Tb$_3$O$_4$F in C2/m by r2SCAN meta-GGA (remark: 4f levels left out) -> theoretical bandgap 4.6 eV
dihafnium sulfide (Hf$_2$S) in P6$_3$/mmc by r2SCAN meta-GGA -> ΔH$_f$ -1.2 eV atom⁻¹
Cu$_2$MgTe$_2$ in P-3m1 by r2SCAN+rVV10 -> ΔH$_f$ -0.3 eV atom⁻¹
LiCo$_4$AlO$_8$ in F-43m, temperature: 300 by r2SCAN+U -> maximum directional κ$_L$ at 300 K from the r2SCAN+U phonon Boltzmann transport equation 76.32 W/mK, average lattice thermal conductivity of the isotopically pure crystal at 300 K (BTE, r2SCAN+U) 77.07 W/mK, relative weight of four-phonon processes in the scattering of heat-conducting phonons at 300 K (r2SCAN+U Boltzmann transport) 1.4 %, Λ$_{50}$ (r2SCAN+U phonon BTE, 300 K) 278.6 nm, κ$_L$ along a at 300 K (BTE, r2SCAN+U) 76.32 W/mK, lattice thermal conductivity along the b axis at 300 K (BTE, r2SCAN+U) 76.32 W/mK
ZnWMoN$_4$ in R3m by r2SCAN meta-GGA -> atomic volume 10 Å³ per atom
CsNiO$_2$ in I-42d by r2SCAN+U -> magnetic moment 0.0 μB per atom
sulvanite-type copper tantalum telluride, temperature: 300 by r2SCAN meta-GGA -> phonon thermal conductivity κ$_{ph}$ in the direction where it is highest, from the Boltzmann equation with r2SCAN at 300 K 4.43 W/mK, lattice contribution to the thermal conductivity at 300 K (directional average, single isotope per element, r2SCAN + BTE) 4.48 W/mK, four-phonon contribution to the total scattering rate of heat-carrying phonons at 300 K (r2SCAN) 8 %, phonon mean free path at which the normalized cumulative κ$_L$ reaches 0.5 (BTE with r2SCAN, T = 300 K) 69.1 nm, lattice thermal conductivity along the a axis at 300 K from the Boltzmann transport equation with r2SCAN 4.43 W/mK, κ$_L$ along b at 300 K (r2SCAN, phonon BTE) 4.43 W/mK
Cs$_2$Hf$_6$O$_{13}$ in C2/m by r2SCAN meta-GGA -> ΔH$_f$ -3.5 eV atom⁻¹
MgRh$_3$Zn$_2$ in P-3m1 by DFT (PBEsol) -> density 9.47 g/cm3, ΔE vs. competing phases -2 meV/atom, total DOS at the Fermi energy 0.58 per eV per atom
V4W5O25 in I-4 by r2SCAN+U, of the electrons alone, at long wavelengths -> linear birefringence 0.007, refr. index 2.342
InSnBi in P6$_3$/mmc by r2SCAN+rVV10 -> ΔE vs. competing phases 66 meV/atom, total DOS at the Fermi energy 0.45 per eV per atom
ordered Mg$_{0.5}$Zn$_{0.5}$In$_2$GeN$_4$ in Pm by r2SCANh -> theoretical bandgap 1.9 eV
SnGeTe2 in R3m by phonons at Γ and the response to a field (r2SCAN) -> zero-frequency dielectric constant ε(0) given to AMSET 23.6, effective polar phonon energy 20 meV
sodium sulphite (Na$_2$SO$_3$) in P-3 by r2SCAN+rVV10 -> theoretical bandgap 5.4 eV
Ca$_2$Al$_3$Hf$_{18}$N$_{23}$ in R3m by r2SCAN meta-GGA -> ΔH$_f$ -1.8 eV atom⁻¹
Sr$_2$Rh$_3$Ir$_2$B$_4$ in Fmmm by Eliashberg theory (on r2SCAN's linear response, with PBEsol's spin-orbit correction) -> γ (r2SCAN, with SOC correction if any) 12.35 mJ/(mol K²), anisotropic Eliashberg T$_c$ (r2SCAN, with any spin-orbit correction) 1.1 K, electron-phonon coupling constant 0.39, superconducting critical temperature T$_c$ from the isotropic Eliashberg equations 0.4 K, r2SCAN Fermi-surface spread of the superconducting gap Δ$_k$, including any spin-orbit correction 94 %, r2SCAN London penetration depth λ$_L$ in the clean limit, including any SOC correction 74 nm
Al$_2$SiSe in I-42d by r2SCAN meta-GGA -> atomic volume 23 Å³ per atom
lithium metasilicate (Li$_2$SiO$_3$) in Cmc2$_1$ by DD-r2SCANH -> minimum direct energy gap less the fundamental gap with the dielectric-dependent hybrid DD-r²SCANH 0.35 eV
MgHfAgB$_3$ in P-3m1, element: Ag by r2SCAN, harmonic -> lowest Γ-point optical phonon frequency (r2SCAN, negative if imaginary) 41 cm⁻¹, max. phonon frequency at q = 0 (r2SCAN, without NAC) 860 cm⁻¹, lowest cell-doubling phonon frequency (r2SCAN, negative if imaginary) 19 cm⁻¹, frequency of the most unstable phonon mode from r2SCAN (negative, or 0 if all modes are stable) 0 cm⁻¹, maximum phonon energy ħω_max (r²SCAN) 860 cm⁻¹, mean phonon wavenumber at the r²SCAN level 399 cm⁻¹
CaZrSb in I4/mmm by r2SCAN meta-GGA -> theoretical bandgap 0.0 eV
V$_4$O$_5$ in I4/m, double counting: following, bands: r2scan, kelvin: 600 by r2SCAN+DMFT at 600 K, paramagnetic, with an assumed rate for phonons -> DMFT resistivity at 600 K 314 uOhm cm, DMFT Seebeck coefficient at 600 K 44 μV/K
Mg$_2$Sc$_3$AlS$_8$ in R-3m, temperature: 300 by HSE06 hybrid DFT -> BTE-calculated κ$_{latt}$ in the direction of easiest heat flow at 300 K (DFT-HSE06) 9.12 W/mK, directionally averaged lattice thermal conductivity κ$_L$ of the isotopically pure crystal at 300 K from the HSE06 phonon BTE 9.07 W/mK, four-phonon scattering fraction for heat-carrying phonons at 300 K (BTE, HSE06) 5.6 %, cutoff MFP giving half of the total lattice thermal conductivity at 300 K by the BTE with the HSE06 hybrid functional 109.7 nm, phonon thermal conductivity along a at 300 K from the BTE with HSE06 force constants 9.12 W/mK, b-axis lattice thermal conductivity at 300 K (HSE06, phonon BTE) 9.12 W/mK
Cu3Mg4Hg4Ga3Te14 in C222, (010) surface by r2SCAN meta-GGA -> γ$_{surf}$ 0.2 J m-2
RuGe in Pnma, spin-orbit: if heavy by r2SCAN with the coupling to phonons -> γ (r2SCAN, with SOC correction if any) 4.79 mJ/(mol K²)
Bi$_2$NOF$_{11}$ in P1 by r2SCAN+rVV10 -> modulus of rigidity 11 GPa, Young's modulus of elasticity 28 GPa
VO in Pmmn, gap: own, wavelength: 589, thickness: 500 by r2SCAN+U -> theoretical absorption onset relative to the band gap 0.58 eV, theoretical Kane energy at the minimum direct band gap 0.00 eV, refractive index at 589 nm 2.56, refractive-index anisotropy at 589 nm 0.148
W$_6$ReRu in I4/mmm by a learned potential, on a structure that the potential relaxed and DFT didn't -> equilibrium volume V$_0$ from ML force field relaxation only (no DFT relaxation) 15.43 Å³ per atom, E$_f$ (MLIP energy and geometry, not DFT-relaxed) 0.109 eV atom⁻¹, ΔE$_{MLIP}$ vs. competing phases (MLIP-relaxed, not DFT-relaxed) 130 meV/atom
Nb2CN in I41/amd by r2SCAN meta-GGA -> bulk modulus B 305 GPa
FeBe$_3$Al$_2$ in P6$_3$/mmc by r2SCAN meta-GGA -> site magnetic moment (max.) 0.96 Bohr magnetons, magnetization 0.00 T, magnitude of the spin polarization at the Fermi level 0.00 %, energy of the lowest non-ferromagnetic order relative to the ferromagnetic state -19 meV per magnetic atom
CmVO4 in P21/c by r2SCAN meta-GGA -> modulus of rigidity 45 GPa, Young's modulus of elasticity 120 GPa
platinum diiodide (PtI$_2$) in Pnnm by r2SCAN meta-GGA -> ΔH$_f$ -0.2 eV atom⁻¹; vs experiment: PtI2 (phase not stated): formation enthalpy -17.15 kJ/mol, or -0.05926 eV/atom (298 K)
Nb$_6$AlAs in Pm-3 by r2SCAN meta-GGA -> atomic volume 17 Å³ per atom